Computed values

According to r2SCAN, Y3ScPt12 (P4/mmm) has an absorption of a small sphere in water (400 to 700 nm) of 8.0 μm²/μm³ and an absorption of a small sphere in water (700 to 1350 nm) of 5.2 μm²/μm³.